First-principles data

Crystal, Space group, System, lab value, Functional, Remark, Ionisation energy [eV]
rhombohedral ordered ZnTe0.25S0.75(11-20) slab, "R3m, rhombohedral", -, -, r2SCAN, -, 5.4
orthorhombic BaCaSn(101) slab, "Pnma, orthorhombic", -, -, r2SCAN, -, 2.6
tetragonal AgZn2AlTe4(102) slab, "I-42m, tetragonal", -, -, r2SCAN+rVV10, -, 5.4
orthorhombic Zn3Zr2O7(100) slab, "Cmc21, orthorhombic", -, -, r2SCAN, -, 6.5
rhombohedral Zr6CI12(10-11) slab, "R-3, rhombohedral", -, -, r2SCAN, -, 4.3
zinc-blende indium(III) arsenide(110) slab, "F-43m, cubic", -, "ionisation energy 5.37 eV (single crystal, (110) face, 1x1 surface)", r2SCAN+rVV10, -, 5.1
SnH6S2Cl6, P213, (110) surface, -, r2SCAN+rVV10, -, 7.7
monoclinic Ag2CdSiTe2Se2(100) slab, "C2, monoclinic", -, -, r2SCAN+rVV10, -, 5.0
orthorhombic dicalcium germanide(001) slab, -, -, -, r2SCAN, -, 2.7
rhombohedral SnSiO3(0001) slab, "R-3, rhombohedral", -, -, r2SCAN+rVV10, -, 5.0
double perovskite LiNd2OsO6(011) slab, -, -, -, r2SCAN, 4f levels left out, 3.6
orthorhombic barium indium oxide(010) slab, -, -, -, r2SCAN, -, 5.4